First-principles data

oxygen at the Σ5 (001) twist grain boundary in face-centered cubic rhodium, 1 solute atom per 0.72 nm² by r2SCAN (remark: this method missed its lab check) → segregation energy at the most stable site, relative to an interstitial site in bulk Rh (negative = favorable segregation) -1.34 eV